We ran HSE06 ΔSCF on r²SCAN+rVV10 geometries on a Cl atom (bonded to Al of the surface) of the adsorbed product of the step MoO2Cl2 → MoO2Cl* + Cl* on clean AlN(101̄0) (1.08 nm⁻² coverage) (remark: not checked against measurements; the product may have lower forms) and found that its ΔE_B(Cl 2p3/2) relative to Mo-bonded Cl in MoO₂Cl₂ gas is -3.04 eV.

When a Cl atom (bonded to Al; accepting an H bond from O) of intact adsorbed AlMe2Cl on (0001)-oriented 4H-SiC with a single OH attached to every outermost silicon atom (1.02 nm⁻² coverage) is calculated with HSE06 ΔSCF on r²SCAN+rVV10 geometries (remark: not checked against measurements; an idealized termination), the core-level Cl 2p3/2 binding-energy shift (relative to Cl bonded to Al in gaseous AlMe2Cl) is -2.13 eV.

When a Cl atom (bonded to Al; accepting an H bond from O; one of 2 alike) of intact adsorbed AlMeCl2 on amorphous SiO₂ bearing 4.1 OH groups per square nanometer (0.69 nm⁻² coverage) is calculated with HSE06 ΔSCF on r²SCAN+rVV10 geometries (remark: not checked against measurements; one small patch, and a learned potential made the glass; the surface is metastable, as it has a lower form), the core-level Cl 2p3/2 binding-energy shift (relative to Cl bonded to Al in gaseous AlMeCl2) is -1.07 eV.

We ran PBEsol ΔSCF on r²SCAN+rVV10 geometries on a Cl atom (bonded to W, and to 2 Ru of the surface; one of 2 alike) of intact adsorbed WCl5 on clean (0001) surface of ruthenium (0.99 nm⁻² coverage) (remark: not checked against measurements; at best metastable, as a reacted form is lower) and found that its BE(Cl 2p3/2) + Φ(adsorbate-free surface) − BE(Cl 2p3/2, Cl bonded to H in HCl gas) is -3.14 eV.

We ran r²SCAN ΔSCF on r²SCAN+rVV10 geometries on a Cl atom (bonded to Ir of the surface) of reacted HCl (split into Cl (on Ir) and H (on Ir)) on Ir(111), with a quarter layer of O in fcc hollows (2×2) (coverage 0.98 per nm²) (remark: not checked against measurements; other products may be lower) and found that its BE(Cl 2p3/2) + Φ(adsorbate-free surface) − BE(Cl 2p3/2, Cl bonded to H in HCl gas) is -4.86 eV, its Cl 2p3/2 initial-state shift vs. H-bound Cl in HCl(g), adsorbate-free surface work function added is -0.40 eV and its electronic relaxation part of the work-function-corrected chlorine 2p3/2 XPS shift vs. Cl attached to H in HCl vapour (Φ of the adsorbate-free surface added) is -4.46 eV.

We ran PBEsol ΔSCF on r²SCAN+rVV10 geometries on a Cl atom (bonded to Ti; one of 2 alike) of intact adsorbed TiCl4 on hydroxylated m-HfO₂(1̄11) with terminal and bridging OH coverages of 2.3 and 2.3 nm⁻² (0.76 nm⁻² coverage) (remark: not checked against measurements; a bond of the surface opens) and found that its ΔE_B(Cl 2p3/2) relative to Ti-bonded Cl in TiCl₄ gas is -2.34 eV.

We ran PBEsol ΔSCF on r²SCAN+rVV10 geometries on a Cl atom (bonded to Si; Cl-Si 2.09 Å) of intact adsorbed Si2Cl6 on bare C54-TiSi2(001) (coverage 0.64 per nm²) (remark: not checked against measurements; the thin slab distorts; the surface is metastable, as it has a lower form; partly dissociated, with a bond stretched by over 18%; at best metastable, as a reacted form is lower; a bond of the surface opens) and found that its BE(Cl 2p3/2) + Φ(adsorbate-free surface) − BE(Cl 2p3/2, Cl bonded to Si in Si₂Cl₆ gas) is -3.52 eV.

When a Cl atom (bonded to Si of the surface) of reacted ZrCl4 (split into Cl3FZr (with F from the slab, on F) and Cl (on Si)) on Si(100)-(2×1), with one F on each dimer atom (coverage 0.85 per nm²) is calculated with PBEsol ΔSCF on r²SCAN+rVV10 geometries (remark: not checked against measurements; other products may be lower), the ΔE_B(Cl 2p3/2) relative to Zr-bonded Cl in ZrCl₄ gas is -0.99 eV.

When a Cl atom (in Cl4Mo; bonded to Mo, and to 2 Cu of the surface; one of 2 alike) of the adsorbed product of the step MoCl5 → MoCl4* + Cl* on clean (111) surface of copper (1.14 nm⁻² coverage) is calculated with RPBE ΔSCF on r²SCAN+rVV10 geometries (remark: not checked against measurements; the product may have lower forms), the BE(Cl 2p3/2) + Φ(adsorbate-free surface) − BE(Cl 2p3/2, Cl bonded to H in HCl gas) is -4.26 eV.

When a Cl atom (bonded to Hf; one of 4 alike) of intact adsorbed HfCl4 on H:Si₀.₅Ge₀.₅(100)-(2×1) with both atoms of every dimer singly H-terminated (0.82 nm⁻² coverage) is calculated with r²SCAN ΔSCF on r²SCAN+rVV10 geometries (remark: not checked against measurements; one random arrangement of the alloy), the ΔE_B(Cl 2p3/2) relative to Hf-bonded Cl in HfCl₄ gas is -1.83 eV, the initial-state contribution to the Cl 2p3/2 core-level shift relative to Cl bonded to Hf in gas-phase HfCl₄ is -0.49 eV and the final-state contribution to the Cl 2p3/2 core-level shift relative to Cl bonded to Hf in gas-phase HfCl₄ is -1.34 eV.

When a Cl atom (bonded to Ta) of intact adsorbed TaCl5 on clean RuAl(110) (1.00 nm⁻² coverage) is calculated with r²SCAN ΔSCF on r²SCAN+rVV10 geometries (remark: not checked against measurements; at best metastable, as a reacted form is lower; a charge-transfer final state, so the main line may lie higher), the Cl 2p3/2 BE shift (adsorbate-free surface's work function added, ref. Ta-bound Cl in TaCl₅ gas, 2.27 Å from its non-H neighbor) is -3.92 eV and the final-state (screening) part of the Cl 2p3/2 shift (relative to Cl bonded to Ta in gaseous TaCl5, 2.27 Å from its heavy neighbour, after adding the adsorbate-free surface's work function) is -2.06 eV.

We ran r²SCAN ΔSCF on r²SCAN+rVV10 geometries on a Cl atom (in BCl2; bonded to B) of reacted BCl3 (split into BCl2 (on Ni and Si) and Cl (on Si)) on bare NiSi(010), in the setting Pnma, whose b is the shortest axis (coverage 0.89 per nm²) (remark: not checked against measurements; the thin slab distorts; the surface is metastable, as it has a lower form; other products may be lower) and found that its BE(Cl 2p3/2) + Φ(adsorbate-free surface) − BE(Cl 2p3/2, Cl bonded to B in BCl₃ gas) is -3.69 eV, its Cl 2p3/2 initial-state shift vs. B-bound Cl in BCl₃(g), adsorbate-free surface work function added is -1.11 eV and its electronic relaxation part of the work-function-corrected chlorine 2p3/2 XPS shift vs. Cl attached to B in BCl₃ vapour (Φ of the adsorbate-free surface added) is -2.58 eV.